Simulation summary

ωB97M-V//ωB97X-D3(BJ) run on gas-phase reaction H2O + Si(OCH3)(OSiH3)3 → CH3OH + Si(OH)(OSiH3)3, second reactant: a molecular model of a methoxy group; surface modeled: silica (remark: not checked against measurements) finished: enthalpy change from reactants to products at 298 K = 5.6 kJ/mol, Gibbs free energy of reaction at 100 °C and 1 bar = -0.8 kJ/mol, Gibbs free energy of reaction at 200 °C and 1 bar = -3.1 kJ/mol, Gibbs free energy of reaction at 300 °C and 1 bar = -5.4 kJ/mol, Gibbs free energy of reaction at 400 °C and 1 bar = -7.9 kJ/mol
PBE0-D3(BJ) run on the gas-phase reaction ZnHI → Zn + HI (remark: not checked against measurements) finished: reaction enthalpy change, ΔH_rxn (298 K) = 135.6 kJ/mol, reaction entropy ΔSr (298 K, 1 bar) = 103 J/(mol K)
CCSD(T)//PBE0-D3(BJ) run on gas-phase reaction SiH2Cl2 + H2O → SiH2Cl(OH) + HCl finished: reaction enthalpy change, ΔH_rxn (298 K) = -10.4 kJ/mol
optB88-vdW//PBE0-D3(BJ) run on gas-phase reaction AlH(CH3)2 → Al(CH3) + CH4 (remark: not checked against measurements) finished: molar enthalpy of reaction at 298 K = 97.3 kJ/mol
optB88-vdW//PBE0-D3(BJ) run on the gas-phase reaction RhCl3 → RhCl2 + Cl (remark: not checked against measurements; a ground state's spin is unsure) finished: molar enthalpy of reaction at 298 K = 249.1 kJ/mol
rev-vdW-DF2//PBE0-D3(BJ) run on gas-phase reaction MoO2Br2 → MoOBr2 + O (remark: not checked against measurements) finished: molar enthalpy of reaction at 298 K = 672.8 kJ/mol
PBE0-D3(BJ) run on the gas-phase reaction InEt3 + NH3 → InEt2(NH2) + C2H6 (remark: not checked against measurements) finished: reaction enthalpy change, ΔH_rxn (298 K) = -52.0 kJ/mol, reaction entropy ΔSr (298 K, 1 bar) = -5 J/(mol K)
ωB97M-V//PBE0-D3(BJ) run on gas-phase reaction Mo(OiPr)4 → Mo(OH)(OiPr)3 + propene (remark: not checked against measurements; a ground state's spin is unsure) finished: reaction enthalpy change, ΔH_rxn (298 K) = 71.5 kJ/mol, G(products) − G(reactants) at 298 K and 1 bar = 17 kJ/mol, G(products) − G(reactants) at 500 K and 1 bar = -23 kJ/mol, G(products) − G(reactants) at 700 K and 1 bar = -63 kJ/mol
ωB97M(2)//PBE0-D3(BJ) run on the gas-phase reaction V(NtBu)Et3 → V(NtBu)HEt2 + C2H4 (remark: not checked against measurements) finished: reaction enthalpy change, ΔH_rxn (298 K) = 113.3 kJ/mol
PBE0-D3(BJ)//ωB97X-D3(BJ) run on gas-phase protolysis WH2Cp2 + HI → WH2CpI + CpH (remark: the same calculation in ωB97M-V missed its lab check on transition metals' reaction enthalpies) finished: enthalpy change from reactants to products at 298 K = 130.4 kJ/mol
rev-vdW-DF2//PBE0-D3(BJ) run on gas-phase reaction Al(CH3)Cl2 → AlCl + CH3Cl (remark: not checked against measurements) finished: molar enthalpy of reaction at 298 K = 268.1 kJ/mol
rev-vdW-DF2//PBE0-D3(BJ) run on gas-phase reaction Ru(CH2CHCH2)2(cod) → Ru(CH2CHCH2)2 + cod, cod: 1,5-cyclooctadiene (remark: not checked against measurements; a ground state's spin is unsure) finished: molar enthalpy of reaction at 298 K = 242.4 kJ/mol
r2SCAN-D4//PBE0-D3(BJ) run on the gas-phase reaction Ge(OMe)4 + H2O → Ge(OH)(OMe)3 + MeOH (remark: not checked against measurements) finished: reaction enthalpy change, ΔH_rxn (298 K) = 1.1 kJ/mol
CCSD(T)//ωB97X-D3(BJ) run on the gas-phase abstraction Nb(CH3)3Cl2 + H → Nb(CH3)3Cl + HCl (remark: the same calculation in ωB97M-V missed its lab check on transition metals' reaction enthalpies) finished: enthalpy change from reactants to products at 298 K = -50.9 kJ/mol
ωB97M-V//ωB97X-D3(BJ) run on the gas-phase protolysis MoO2Br2 + HCOOH → MoO2(HCOO)Br + HBr (remark: this method missed its lab check on transition metals' reaction enthalpies) finished: enthalpy change from reactants to products at 298 K = 23.5 kJ/mol, Gibbs free energy of reaction at 100 °C and 1 bar = 32.3 kJ/mol, Gibbs free energy of reaction at 200 °C and 1 bar = 34.6 kJ/mol, Gibbs free energy of reaction at 300 °C and 1 bar = 36.8 kJ/mol, Gibbs free energy of reaction at 400 °C and 1 bar = 38.8 kJ/mol
CCSD(T)//ωB97X-D3(BJ) run on the gas-phase protolysis WO2Cl2 + N2H4 → WO2(NH2NH)Cl + HCl (remark: the same calculation in ωB97M-V missed its lab check on transition metals' reaction enthalpies) finished: enthalpy change from reactants to products at 298 K = 6.0 kJ/mol
PW6B95-D3(BJ)//ωB97X-D3(BJ) run on gas-phase reaction MoO2Br2 + HI → MoO2BrI + HBr (remark: the same calculation in ωB97M-V missed its lab check on transition metals' reaction enthalpies) finished: enthalpy change from reactants to products at 298 K = 2.4 kJ/mol
optB88-vdW//PBE0-D3(BJ) run on gas-phase reaction Al(CH3)I2 → Al(CH3)I + I (remark: not checked against measurements) finished: molar enthalpy of reaction at 298 K = 319.7 kJ/mol
ωB97M-V//PBE0-D3(BJ) run on gas-phase reaction SiH2Me2 + H2O → SiH2Me(OH) + CH4 finished: reaction enthalpy change, ΔH_rxn (298 K) = -93.8 kJ/mol, G(products) − G(reactants) at 298 K and 1 bar = -93 kJ/mol, G(products) − G(reactants) at 500 K and 1 bar = -92 kJ/mol, G(products) − G(reactants) at 700 K and 1 bar = -90 kJ/mol
RPBE//PBE0-D3(BJ) run on gas-phase reaction BH2N(CH3)2 → BH2N(CH2)(CH3) + H (remark: not checked against measurements) finished: molar enthalpy of reaction at 298 K = 361.0 kJ/mol
ωB97M-V//PBE0-D3(BJ) run on the gas-phase reaction TiCl3(OiPr) → TiHCl3 + Me2CO (remark: not checked against measurements) finished: reaction enthalpy change, ΔH_rxn (298 K) = 233.7 kJ/mol, G(products) − G(reactants) at 298 K and 1 bar = 182 kJ/mol, G(products) − G(reactants) at 500 K and 1 bar = 145 kJ/mol, G(products) − G(reactants) at 700 K and 1 bar = 109 kJ/mol
ωB97M-V//PBE0-D3(BJ) run on the gas-phase reaction RhCp(cod) + H2 → RhH(cod) + CpH, cod: 1,5-cyclooctadiene (remark: not checked against measurements) finished: reaction enthalpy change, ΔH_rxn (298 K) = 205.9 kJ/mol, G(products) − G(reactants) at 298 K and 1 bar = 187 kJ/mol, G(products) − G(reactants) at 500 K and 1 bar = 173 kJ/mol, G(products) − G(reactants) at 700 K and 1 bar = 161 kJ/mol
PBE0-D3(BJ)//ωB97X-D3(BJ) run on gas-phase reaction MoO2F2 + N2H4 → MoO2(NH2NH)F + HF (remark: the same calculation in ωB97M-V missed its lab check on transition metals' reaction enthalpies) finished: enthalpy change from reactants to products at 298 K = 11.7 kJ/mol
ωB97M(2)//PBE0-D3(BJ) run on the gas-phase reaction LaBr3 + NH3 → LaBr2(NH2) + HBr (remark: not checked against measurements) finished: reaction enthalpy change, ΔH_rxn (298 K) = 122.9 kJ/mol